DFT results

Formula, Space group, Theory, DFT+Gutzwiller mass renormalization, RMS local magnetic moment along one axis on the most magnetic site (Gutzwiller approximation) [Bohr magnetons]
Li2VMo3N6, P63/mcm, r²SCAN+Gutzwiller, 1.12, 1.64